Q: What does DFT-r2SCAN give for a substitutional Se impurity (Se_Ge) in diamond-cubic Ge (electrically neutral) (remark: rough, as its electronic state depends on the k-points)?
A: The Se displacement from the ideal lattice site is 0.02 angstrom.